Q: What does r²SCAN give for the lanthanum platinum silicide LaPt3Si in Pmm2, no. 25?
A: The a-axis lattice constant is 4.136 angstrom, the b-axis lattice constant is 4.145 angstrom and the c-axis lattice parameter is 5.465 angstrom.

Q: What does r²SCAN give for Cl substituting for O (site 3 of 3) in thortveitite-type In2Ge2O7 in C2/m (1 in 21)?
A: The a-axis lattice constant is 6.591 angstrom, the b-axis lattice constant is 9.020 angstrom, the c-axis lattice parameter is 5.035 angstrom, the average distance from the impurity site to its closest neighbour is 2.205 angstrom and the ΔV_atom/V_atom is 2.888 %.